DFT results

DFT-LDA predicts that Re2Se4Cl5 [P1, #1] has a largest spin moment on one atom of 0.672 μB.